Calculations on Ga2ZrBr4Cl2 (space group C2/m) with r²SCAN+rVV10 yield an E above hull of 65 meV per atom, an atomisation energy per atom of 3.54 eV atom⁻¹ and a density ρ of 3.81 g/cm3.